{"formula": "Ca2AgO3", "sg": "P-1", "xc": "DFT-r2SCAN", "formation energy per atom [eV per atom]": -2.2}
{"formula": "TcI3 (technetium triiodide)", "sg": "Pmmn, orthorhombic", "xc": "DFT-HSE06", "calculated minimum direct band gap [eV]": 1.43}
{"formula": "V3PtN", "sg": "Pm-3m, cubic", "xc": "DFT-r2SCAN", "G [GPa]": 145, "tensile modulus [GPa]": 359}
{"formula": "LiWN2", "sg": "P63/mmc, hexagonal", "xc": "DFT-r2SCAN", "optical transmission window width above the lowest-energy plasmon [eV]": 0.00, "photon-energy span of the hyperbolic band [eV]": 0.00, "chroma √(a*² + b*²)": 11, "color coordinate L*": 43, "a*": -1, "color coordinate b*": -11}